First-principles data

formula; symmetry; functional; imaginary part of the interband dielectric function at 3 eV; imaginary part of the interband dielectric function at 5 eV
monoclinic ZnAu6PtBa2; C2/m; r2SCAN; 9.4; 5.2